MACE-MPA-0 (machine-learned potential) predicts that neutral interstitial Cu in stannite-type Cu2GeS4Zn (32-atom cell, chemical potentials of the pure elements) has an E_form of 1.24 eV.

DFT-PBEsol gives the neutral O vacancy (next to 2 Pt and 1 Rh) in O4PtRh in Cmmm (24-atom cell, chemical potentials of the pure elements) an E_form of 2.65 eV.

PBE+D3(BJ) gives the neutral Se vacancy (site 3 of 4) in NbS4Se4W3 in P3m1 (36-atom cell, chemical potentials of the pure elements) an E_form of 3.17 eV.

DFT (LDA) predicts that neutral antisite Bi on the As sublattice in AsBi in R3m (32-atom simulation cell, As-rich chemical potentials) (remark: doubtful: it includes the strain energy of another functional's geometry) has an E_form of 0.09 eV.

PET-OMat-S+D3(BJ) (machine-learned potential) predicts that neutral antisite Se on the W sublattice (next to 3 S and 3 Se) in ordered WS1.5Se0.5 in P3m1 (24-atom cell, chemical potentials of the pure elements) has an E_form of 5.16 eV.

r²SCAN+rVV10 predicts that neutral interstitial O in AlB2-type B2Mg in P6/mmm (24-atom simulation cell, B-rich chemical potentials) (remark: doubtful: it includes the strain energy of another functional's geometry) has an E_form of -1.63 eV.

DFT-PBE predicts that neutral antisite P on the As sublattice (site 8 of 8) in As4P in Cm (30-atom simulation cell, P-rich chemical potentials) (remark: doubtful: it includes the strain energy of another functional's geometry) has an E_form of 0.04 eV.

DFT-PBE predicts that neutral antisite Rb on the K sublattice in ordered K0.5Rb0.5Au in Fm-3m (32-atom cell, chemical potentials of the pure elements) (remark: doubtful) has an E_form of -0.01 eV.

r²SCAN+D3(BJ) predicts that a neutral Zn vacancy in MgZnO2 in R-3m (28-atom cell, from the pure elements) (remark: doubtful: it includes the strain energy of another functional's geometry) has an E_form of 5.72 eV.

DFT-PBE gives the neutral Se vacancy (site 5 of 7) in MoSe7TeW3 in Cm (24-atom cell, chemical potentials of the pure elements) (remark: doubtful: it includes the strain energy of another functional's geometry) an E_form of 3.23 eV.

DFT-PBEsol gives a neutral Se interstitial in Cu3VSe4 in P-43m (32-atom cell, from the pure elements) an E_form of 2.01 eV.

DFT-PBE gives the neutral Ta vacancy (site 3 of 3) in Al5Ta3 in P4/mmm (32-atom simulation cell, Al-rich chemical potentials) an E_form of 0.22 eV.